Computed values

## NaCrSnS₄ [No. 6]
r2SCAN meta-GGA results
maximum integrated spin magnetization within an atomic sphere: 2.77 μ_B

## MnCoNiIn [No. 216]
r2SCAN meta-GGA results
V/N: 13.6 Å³/atom

## CsHg₃F₉ [No. 191]
r2SCAN meta-GGA results
PDOS(EF) of mercury 5d orbitals per eV per atom of Hg: 0.47
PDOS(EF) of fluorine 2p orbitals per eV per atom of F: 0.28

## C₁₀H₄Fe₂O₇S [No. 2]
r2SCAN+rVV10 results
number of electrons in occupied 2p states per O atom: 4.4
occupied O 2p band center relative to the valence band maximum: -5.83 eV
number of electrons in occupied 3p states per S atom: 4.2
occupied S 3p band center relative to the valence band maximum: -2.81 eV